monoclinic ordered AlSe0.5S0.5 [#8] was studied in r2SCAN+rVV10 (remark: doubtful: it includes the strain energy of another functional's geometry), where its enthalpy of formation equals -0.9 eV per atom.
trigonal In2Sn2STe4 [#164] was studied in DFT (LDA), where its enthalpy of formation equals -0.3 eV per atom.
cubic YBa2AsO6 [#225] was studied in DFT-r2SCAN, where its enthalpy of formation equals -2.9 eV per atom.
Within DFT (LDA), MgCdGe2P4 [I-4] is found to have an enthalpy of formation of -0.2 eV per atom.
SrMgPdSnGe [C2221] was studied in DFT-PBEsol, where its enthalpy of formation equals -0.6 eV per atom.
Within DFT-PBEsol, tetragonal AgZn2BaSi [#107] is found to have an enthalpy of formation of -0.3 eV per atom.
tetragonal CdNi6V [#123] was studied in DFT-PBEsol, where its enthalpy of formation equals -0.1 eV per atom.
cubic Hf3N4 [I-43d] was studied in MS1, where its enthalpy of formation equals -1.6 eV per atom.